Calculated properties

r2SCAN run on triclinic VNiC in P-1 finished: E_f = -0.31 eV/atom
r2SCAN run on orthorhombic Sr3MnO4 in Pca21 finished: E_f = -2.69 eV/atom
r2SCAN-L run on Ba2Pd3Ge in R-3m finished: E_f = -0.57 eV/atom
r2SCAN+rVV10 run on orthorhombic ZrRuP2 in Immm finished: E_f = -0.94 eV/atom
r2SCAN run on triclinic Sr2MnOS3 in P1 finished: E_f = -2.02 eV/atom
r2SCAN run on hexagonal WMo3N6 in P-62m finished: E_f = -0.51 eV/atom
r2SCAN+rVV10 run on monoclinic PmP2O6Br in P21 finished: E_f = -2.63 eV/atom
r2SCAN+rVV10 run on orthorhombic Rh2Pd3Bi4 in Pmm2 finished: E_f = -0.24 eV/atom
r2SCAN+rVV10 run on GaSn2Sb in Pmm2 finished: E_f = -0.08 eV/atom
r2SCAN run on rhombohedral Mg3IrO6 in R-3 finished: E_f = -2.07 eV/atom
r2SCAN run on tetragonal Co2RhSi in P42/mnm finished: E_f = -0.23 eV/atom
r2SCAN run on tetragonal TlTi2O2 in I4/mmm finished: E_f = -1.94 eV/atom
r2SCAN+rVV10 run on monoclinic MnFeSnSe3 in P21/m finished: E_f = -0.53 eV/atom
r2SCAN run on CaAuGaO4 in Pna21 finished: E_f = -1.79 eV/atom
r2SCAN+rVV10 run on Ta2S5 in P21/m finished: E_f = -1.04 eV/atom
r2SCAN+rVV10 run on trigonal NiGa2Sb3 in P3m1 finished: E_f = -0.15 eV/atom
r2SCAN run on tetragonal Sr8Ti7VN16 in P4mm finished: E_f = -1.57 eV/atom
r2SCAN run on Ti6IrCu in P4/mmm finished: E_f = -0.25 eV/atom
r2SCAN run on cubic Sc2FeRh in Fm-3m finished: E_f = -0.43 eV/atom
r2SCAN run on triclinic SrCaPd2O5 in P-1 finished: E_f = -1.71 eV/atom
r2SCAN+rVV10 run on orthorhombic Au2HgAs2 in Cmcm finished: E_f = 0.01 eV/atom
r2SCAN run on monoclinic CuNiF8 in P2/c finished: E_f = -1.37 eV/atom
r2SCAN+U run on monoclinic LiCo11O12 in C2/m finished: E_f = -1.27 eV/atom
r2SCAN run on monoclinic K5HfO3N in P21/c finished: E_f = -1.64 eV/atom